Calculations on a Σ9(221) grain boundary in Cu with S in hole 1 and its roomy atom taken out with LDA (SIESTA, on a learned potential's structure, single-ζ) yield a RA of 0.8856 fΩ m².
With PET-MAD (a learned potential), we obtain for Pb hopping along Si¹⁺-Si¹⁺-O at a Si(110)/SiO2 interface, model D (entry 51: Si-Si 2.46 Å, Si-O-Si 149°) at +4.0% strain a final-state energy relative to the initial state of the hop of -0.428 eV and an E_mig of 0.422 eV.